Computed values

1. AlGaInP3 (space group Cm): PBE mean distance from the P site to its first shell of neighbours 2.439 Å